First-principles data

[HSE] α-Al₂O₃, silicon dopant on an aluminum site next to an yttrium dopant on an aluminum site, charge 0, spin 1/2, about C3 symmetry, nucleus: O with 2 Al at 1.77 to 1.79 Å and 1 Y at 2.17 Å, 2.35 Å from the atom with the most spin, mean of 3 alike (remark: this charge is never the stable one): net p spin on the atom (in its PAW sphere) = 0.073 electrons